First-principles data

crystal	space group	method	elastic constant C44 [GPa]	Poisson's ratio (Hill average)	longitudinal speed of sound in a polycrystal [km/s]	transverse speed of sound in a polycrystal [km/s]	elastic Debye temperature [K]
SrZnOTe	P6_3mc, hexagonal	SevenNet-0 (machine-learned potential)	20.03	0.321	3.798	1.948	224.7